Calculated properties

Calculations on a tantalum interstitial defect in orthorhombic Ni2 Si1 (Pnma) with optB86b-vdW on r²SCAN geometries (remark: not checked against measurements; the whole cell distorts, so it may depend on the cell's size; it pushes an atom of Ni off its site) yield a Ta defect formation energy (reference: elemental bulk Ta) of 3.57 eV.
With HSE06 on r²SCAN geometries, we obtain for a single interstitial Co atom in a-Si₄O₅N₂ (q = -1, midgap Fermi level, mean over the most stable site in each supercell) (remark: not checked against measurements; a learned potential made the glass) a solution energy with a gas-phase Co atom as reference of -0.86 eV.
Calculations on a rhenium interstitial defect in tetragonal N5 Ta4 (I4/m) with DFT (r2SCAN) (remark: not checked against measurements) yield a Re defect formation energy (reference: elemental bulk Re) of 3.78 eV.
With PBEsol on r²SCAN geometries, we obtain for an extra Ge atom in amorphous Ru70Ta30 (relaxed from the largest voids, mean over sites) (remark: not checked against measurements; a learned potential made the glass) a formation energy in the Ge-rich limit (bulk Ge reference) of -0.69 eV.
With PBEsol on r²SCAN geometries, we obtain for Ge on Ta's site in TaB2 (P6/mmm) (remark: not checked against measurements) a solution energy of Ge relative to bulk Ge and bulk Ta of 4.62 eV.
Calculations on substitutional yttrium on the titanium site in cubic Ru1 Ti1 (Pm3̄m) (chemical potentials bounded by the elemental phases or spontaneous vacancy formation, competing compounds not considered) with PBEsol on r²SCAN geometries (remark: not checked against measurements) yield a heat of solution of bulk yttrium at the Ru-rich limit of 0.33 eV and a heat of solution of bulk yttrium at the Ti-rich limit of 1.84 eV.
Calculations on substitutional germanium on the aluminum site in cubic Al1 Rh1 (Pm3̄m) (chemical potentials bounded by the elemental phases or spontaneous vacancy formation, competing compounds not considered) with DFT (r2SCAN) (remark: not checked against measurements) yield a heat of solution of bulk germanium at the Rh-rich limit of -0.14 eV and a heat of solution of bulk germanium at the Al-rich limit of 1.64 eV.
With DFT (r2SCAN), we obtain for a single interstitial Rh atom in a-ZrO₂ (q = -1, midgap Fermi level, mean over the most stable site in each supercell) (remark: not checked against measurements; a learned potential made the glass) a formation energy in the Rh-rich limit (bulk Rh reference) of 3.10 eV and a solution energy with a gas-phase Rh atom as reference of -2.31 eV.
Calculations on a boron interstitial defect in cubic N1 W1 (Pm3̄m) (lowest-energy site, B coordinated by 6 W, B from B₂H₆ with H₂ released) with DFT (r2SCAN) (remark: not checked against measurements) yield a solution energy without ZPE correction of -0.16 eV and a solution energy E_sol including zero-point energy of -0.46 eV.
Calculations on a single interstitial Ir atom in a-ZrSiO₄ (charge state 0, averaged over the lowest-energy site in each cell) with r²SCAN+rVV10 on r²SCAN geometries (remark: not checked against measurements; a learned potential made the glass) yield a formation energy in the Ir-rich limit (bulk Ir reference) of 3.48 eV and a solution energy with a gas-phase Ir atom as reference of -4.09 eV.
With optB86b-vdW on r²SCAN geometries, we obtain for substitutional bismuth on the tantalum site in hexagonal Si2 Ta1 (P6₂22) (remark: not checked against measurements) a solution energy of Bi relative to bulk Bi and bulk Ta of 6.34 eV.
Calculations on one N2 molecule in amorphous TiSi2O6 (at one cell's lowest site, centred 3.07 Å from the nearest atom of the undisturbed glass, closest contact N to O 2.94 Å) with rev-vdW-DF2 on r²SCAN+rVV10 geometries (remark: not checked against measurements; a learned potential made the glass) yield a solution energy E_sol (gas-phase reference, negative = bound) of -0.25 eV.
With PBEsol on r²SCAN geometries, we obtain for substitutional bismuth on the silicon site in hexagonal Pd2 Si1 (P6̄2m) (lowest-energy inequivalent site, rich limits bounded by the elemental phases or spontaneous vacancy formation, competing compounds not considered) (remark: not checked against measurements) a heat of solution of bulk bismuth at the Pd-rich limit of -0.39 eV and a heat of solution of bulk bismuth at the Si-rich limit of 1.91 eV.
With optB86b-vdW on r²SCAN geometries, we obtain for Sn on W's site in W (Pm-3n) (the lowest of the inequivalent sites) (remark: not checked against measurements) a Sn defect formation energy (reference: elemental bulk Sn) of 1.65 eV.
Calculations on substitutional titanium on the molybdenum site in cubic Al1 Mo3 (Pm3̄n) (chemical potentials bounded by the elemental phases or spontaneous vacancy formation, competing compounds not considered) with PBEsol on r²SCAN geometries (remark: not checked against measurements) yield a heat of solution of bulk titanium at the Mo-rich limit of -0.40 eV and a heat of solution of bulk titanium at the Al-rich limit of -0.72 eV.
Calculations on one Cl atom captured by the N monovacancy in orthorhombic Mo1 N1 (Pnma) (Cl adjacent to 6 Mo and 7 N, including the cost of creating the vacancy, HCl as Cl source with H₂ as by-product, elemental reservoir for the removed N) with r²SCAN+rVV10 on rescaled r²SCAN geometries (remark: not checked against measurements; the defect's cell may have distorted, which slightly raises its energy) yield a solution energy without ZPE correction of 4.64 eV and an impurity solution energy after r2SCAN zero-point correction of 4.66 eV.